Simulation summary

Calculations on ordered In0.75Ga0.25Te in P31m, #157 with r2SCAN+rVV10 yield a ΔEf of -0.42 eV atom⁻¹. Calculations on Nb3Ag in Pm-3n with r²SCAN yield a ΔEf of 0.20 eV atom⁻¹. With r²SCAN, we obtain for SrK2Si2O6 in C2/m, #12 a ΔEf of -2.81 eV atom⁻¹. With r²SCAN, we obtain for MgInI3 in Cmcm a ΔEf of -0.93 eV atom⁻¹. With r²SCAN, we obtain for CrAgSe2 in R3m, #160 a ΔEf of -0.58 eV atom⁻¹. With r2SCAN+rVV10, we obtain for Ca3Mn2(CN2)5 in C2/m a ΔEf of -0.76 eV atom⁻¹. Calculations on Ga2Ni3GeSi3 in Cmce, #64 with r²SCAN yield a ΔEf of -0.28 eV atom⁻¹. With r²SCAN, we obtain for TcPt14LiO16 in P-1, #2 a ΔEf of -0.56 eV atom⁻¹.